Simulation summary

Formula & Symmetry & System & Method & Result \\
\hline
TiCo2Ge & Fm-3m & -1% biaxial strain in the (110) plane & vdW-DF-cx & density of states within about 0.2 eV of the Fermi level 0.722 states/eV per atom; mean Fermi velocity 1.951 10⁵ m/s; spin polarisation near the Fermi level -12.61 %; largest spin moment on one atom 0.826 μB \\
Hf2VS3Se3 & P3m1 & on the lattice of Hf2SnS3Se3 & r2SCAN+rVV10 & density of states within about 0.2 eV of the Fermi level 0.375 states/eV per atom; spin polarisation near the Fermi level 91.32 %; largest spin moment on one atom 1.506 μB \\
Hf3S2Se3Te & P3m1, no. 156 & under biaxial strain of -2.4% in the (0001) plane & TASK & density of states within about 0.2 eV of the Fermi level 0.149 states/eV per atom \\
InBi & P4/nmm, no. 129 & - & PBEsol & density of states within about 0.2 eV of the Fermi level 0.269 states/eV per atom; mean Fermi velocity 6.650 10⁵ m/s \\
TiTa2Mn3 & P4/mmm, no. 123 & - & r2SCAN & density of states within about 0.2 eV of the Fermi level 0.496 states/eV per atom; spin polarisation near the Fermi level -51.33 %; largest spin moment on one atom 0.525 μB \\
MgZr3N & Pm-3m, no. 221 & - & mBEEF & density of states within about 0.2 eV of the Fermi level 0.440 states/eV per atom \\
Y2ZnIn & P4/mmm, no. 123 & uniaxially strained by +2.4% along [001], zero transverse strain & LAK & density of states within about 0.2 eV of the Fermi level 0.629 states/eV per atom; mean Fermi velocity 4.024 10⁵ m/s; energy relative to the unstrained cell 3.062 meV/atom; uniaxial stress, positive in tension 2.016 GPa \\
Ti4C2SSe & P-6m2, no. 187 & - & HSE03+SOC & density of states within about 0.2 eV of the Fermi level 0.234 states/eV per atom \\
LaAgGa2Al & I-4m2, no. 119 & - & PBEsol+SOC & density of states within about 0.2 eV of the Fermi level 0.257 states/eV per atom \\
HgSbP & Cm & +1.6% uniaxial strain along [010], other dimensions held & r2SCAN-L & density of states within about 0.2 eV of the Fermi level 0.074 states/eV per atom \\
LaAuCuGa & R3m, no. 160 & same cell size and shape as LaNiCuGa & SG4 & density of states within about 0.2 eV of the Fermi level 0.661 states/eV per atom; mean Fermi velocity 4.102 10⁵ m/s \\
Zr2MoAu & Fm-3m, no. 225 & +3% (001) biaxial strain, out-of-plane dimension fixed & PBEsol & density of states within about 0.2 eV of the Fermi level 0.822 states/eV per atom; mean Fermi velocity 3.881 10⁵ m/s; energy relative to the unstrained cell 34.03 meV/atom; mean in-plane stress, positive in tension 9.147 GPa \\